Task: estimate the r²SCAN result for Sr₂NiRh₃Sb₄ in P4̄m2.
Answer: enthalpy of formation -0.71 eV atom⁻¹

Q: What does r²SCAN give for Hf4GeN2 in Cmcm?
A: The enthalpy of formation is -1.33 eV atom⁻¹.

Q: What does r²SCAN give for Au₂In₂Bi in Cmc2₁?
A: The enthalpy of formation is -0.14 eV atom⁻¹.

Task: estimate the r²SCAN result for Y₂Pd₂Ag in P4/mbm.
Answer: enthalpy of formation -0.75 eV atom⁻¹

Q: What does r²SCAN+U+rVV10 give for LiAgFeBr₅ in C2/c?
A: The enthalpy of formation is -0.80 eV atom⁻¹.

Q: What does r²SCAN+rVV10 give for C₁₄H₁₀F₂O₄S₂ in P1̄?
A: The enthalpy of formation is -0.28 eV atom⁻¹.

Task: estimate the r²SCAN result for K₇BaLu₂B₁₅O₃₀ in R32.
Answer: enthalpy of formation -2.73 eV atom⁻¹

Task: estimate the r²SCAN result for MgAg₂Ge in P4/mmm.
Answer: enthalpy of formation -0.03 eV atom⁻¹

Q: What does r²SCAN+U+rVV10 give for Rb3NaTi2Cl9 in Cm?
A: The enthalpy of formation is -2.10 eV atom⁻¹.

Task: estimate the r²SCAN result for CsS₂O₄ in P2₁/c.
Answer: enthalpy of formation -1.50 eV atom⁻¹

Task: estimate the r²SCAN+rVV10 result for BiIn2SbTe4 in P2/m.
Answer: enthalpy of formation -0.24 eV atom⁻¹

Task: estimate the r²SCAN result for CsPu₂F₆ in C2/m.
Answer: enthalpy of formation -3.62 eV atom⁻¹

Task: estimate the r²SCAN result for Cu₃CrS₄ in I4̄2m.
Answer: enthalpy of formation -0.49 eV atom⁻¹

Task: estimate the r²SCAN result for Y₂Ir₃GaSi₄ in P4̄m2.
Answer: enthalpy of formation -0.94 eV atom⁻¹

Task: estimate the r²SCAN result for Y₂Zn₄Al₃ in Cmce.
Answer: enthalpy of formation -0.37 eV atom⁻¹

Task: estimate the r²SCAN result for RhIr2B2 in P21/m.
Answer: enthalpy of formation -0.20 eV atom⁻¹